Computed values

## Fe2Ni3 (C2/m), (31-1) surface, slab: large
RPBE results
DFT-RPBE adsorption energy E_ads of H: -0.409 eV

## Zr₅Sn₃B(101̄0) (P6₃/mcm, #193)
RPBE results
DFT-RPBE adsorption energy E_ads of H: -0.65 eV

## MnNi₇(111) (Fm3̄m, #225)
RPBE results
DFT-RPBE adsorption energy E_ads of H: -0.46 eV
DFT-RPBE adsorption energy E_ads of O: -0.04 eV
DFT-RPBE ΔΔE_ads(H − O): -0.42 eV

## MgZr₂N₃(010) (Pnma, #62)
RPBE results
DFT-RPBE adsorption energy E_ads of H: 0.28 eV

## CrPd₈(301) (I4/mmm, #139)
RPBE results
DFT-RPBE adsorption energy E_ads of H: -0.45 eV

## A15 Ti₃Pd(100)
RPBE results
DFT-RPBE adsorption energy E_ads of H: -0.98 eV
DFT-RPBE adsorption energy E_ads of S: -3.334 eV
DFT-RPBE ΔΔE_ads(H − S): 2.36 eV

## tricobalt boride(110) (Pnma, #62)
RPBE results
DFT-RPBE adsorption energy E_ads of H: -0.52 eV
DFT-RPBE adsorption energy E_ads of S: -1.85 eV
DFT-RPBE ΔΔE_ads(H − S): 1.34 eV

## monoclinic Nb₆C₅(131)
RPBE results
DFT-RPBE adsorption energy E_ads of H: -0.464 eV

## Li₃Ba₂MgSb₄(112) (P4̄m2, #115)
RPBE results
DFT-RPBE adsorption energy E_ads of H: -0.081 eV
CO adsorption energy (RPBE): -0.30 eV
RPBE adsorption energy of H relative to that of CO: 0.22 eV

## ZrMoN(001) (P4/nmm, #129)
RPBE results
DFT-RPBE adsorption energy E_ads of H: 0.596 eV

## CaCoPt2Si2 (Cmmm)
RPBE results
DFT-RPBE adsorption energy E_ads of H: -0.46 eV

## Mn3Ge5 (P-4n2), (001) surface
RPBE results
DFT-RPBE adsorption energy E_ads of H: 0.20 eV
OH adsorption energy (RPBE): -0.23 eV
RPBE adsorption energy of H relative to that of OH: 0.43 eV

## ErZnAsO(102) (P4/nmm, #129)
RPBE results
DFT-RPBE adsorption energy E_ads of H: 0.48 eV

## KMgIn₃ (I4̄m2, #119)
RPBE results
remark: relaxed again to a volume 10% larger than its try's
DFT-RPBE adsorption energy E_ads of H: 0.00 eV

## FeIr₇(111) (Fm3̄m, #225), slab: large
RPBE results
DFT-RPBE adsorption energy E_ads of H: -0.41 eV
CO adsorption energy (RPBE): -1.919 eV
RPBE adsorption energy of H relative to that of CO: 1.50 eV

## Zr6As2O (C2/m), (310) surface
RPBE results
DFT-RPBE adsorption energy E_ads of H: -1.16 eV